CaAl3Ge (P1), Sr substituting for Ca, 1 in 5 | DFT-PBEsol | lattice constant a: 4.279 Å | lattice constant b: 4.305 Å | lattice constant c: 6.319 Å | mean distance from the doped site to its 16 nearest neighbours: 3.405 Å | change in volume per atom: 1.265 %